First-principles data

| Formula | System | Functional | Remark | Infrared intensity (per cell, field normal to the surface) [km/mol] |
|---|---|---|---|---|
| otherwise H-covered Si(001)-2×1 | band of the umbrella of GeH3 bonded to Ge (one mode per cell) at the reacting site before the step GeH3* → GeH* + H2(g) (at the two atoms of one dimer (Ge-GeH3 and Ge-H)), 2.4 nm² cell | rev-vdW-DF2 | not checked against measurements | 110 |
| amorphous SiO2 with 4.1 OH/nm² | band of the antisymmetric Si-O stretch of O bonded to two Si (one mode per cell) at the reacting site after the step O-H* + SiH2I2 → O-SiH2I* + HI, 1.5 nm² cell | r²SCAN+rVV10 | not checked against measurements; one small patch, and a learned potential made the glass; the product may have lower forms | 130 |